First-principles data

At the r²SCAN+U level, RaCrP2O7 (P-1, #2) shows a computed band gap E_g of 2.91 eV.

According to HSE06, K3SrMn2Cl9 (P-3m1, #164) has a computed band gap E_g of 5.41 eV.

At the HSE06 level, C13H8Cu2N2O5 (C2/c) shows a computed band gap E_g of 3.72 eV.

At the HSE06 level, RbPaBr5 (C2/c, #15) shows a computed band gap E_g of 3.22 eV.

According to HSE06, K3Y3PaS8 (R-3m, #166) has a computed band gap E_g of 1.80 eV.

At the r2SCAN level, GdOsB2 (Pnma, #62) shows a computed band gap E_g of 0.00 eV.

According to HSE06, V2CS2 (P-3m1, #164) has a computed band gap E_g of 0.00 eV.

At the r²SCAN+rVV10 level, Sr2LaIr (Amm2, #38) shows a computed band gap E_g of 0.00 eV.

At the HSE06 level, AgCdSb (F-43m, #216) shows a computed band gap E_g of 0.00 eV.

At the HSE06 level, ScMg2CSb (P4/mmm, #123) shows a computed band gap E_g of 0.00 eV.

According to HSE06, Cs3RuF7 (P4/mbm, #127) has a computed band gap E_g of 2.47 eV.

At the HSE06 level, Sc2NiOs3 (R-3m, #166) shows a computed band gap E_g of 0.00 eV.

According to r2SCAN, Li4MnSc3S8 (R-3m, #166) has a computed band gap E_g of 0.00 eV.

According to r2SCAN, RhPd2Cu5 (I4/mmm, #139) has a computed band gap E_g of 0.00 eV.

According to r2SCAN, Y3NiIr2In3 (P-62m) has a computed band gap E_g of 0.00 eV.

At the HSE06 level, Ti3S4 (P63/m) shows a computed band gap E_g of 0.00 eV.

According to r2SCAN, ordered BaPt2Sn0.5Ge1.5 (P-4m2, #115) has a computed band gap E_g of 0.00 eV.

According to r²SCAN+U, Li2CdFeCl6 (P1, #1) has a computed band gap E_g of 3.18 eV.

According to HSE06, Ba2NpTaO6 (C2/m, #12) has a computed band gap E_g of 1.61 eV.

At the HSE06 level, YAuO2 (R-3m, #166) shows a computed band gap E_g of 3.61 eV.

According to HSE06, matlockite-type SrClF (P4/nmm) has a computed band gap E_g of 7.36 eV.

According to r2SCAN, ordered TiPdAgIn0.5Al0.5 (P-4m2, #115) has a computed band gap E_g of 0.00 eV.

At the HSE06 level, C9H10NO12Pr (P-1, #2) (remark: 4f levels left out) shows a computed band gap E_g of 4.48 eV.

At the HSE06 level, Cs3SiTe3 (C2/m, #12) shows a computed band gap E_g of 2.50 eV.

According to HSE06, MnAl2SeS3 (P1) has a computed band gap E_g of 3.67 eV.

At the HSE06 level, Ca2Al3Si3O13 (P21/m) shows a computed band gap E_g of 1.83 eV.

At the GW (G0W0@r²SCAN) level, Bi2TiO5 (Cmc21, #36) shows a computed band gap E_g of 4.27 eV.

At the HSE06 level, SrPuO3 (Imma, #74) shows a computed band gap E_g of 3.09 eV.

According to HSE06, Ba2HfS4 (I4/mmm, #139) has a computed band gap E_g of 1.63 eV.

At the HSE06 level, Na2CuRhCl6 (R3) shows a computed band gap E_g of 1.92 eV.

At the HSE06 level, SrZrPd2Sb2 (P-3m1, #164) shows a computed band gap E_g of 0.00 eV.

At the HSE06 level, Cs3ZnF6 (C2/m, #12) shows a computed band gap E_g of 0.44 eV.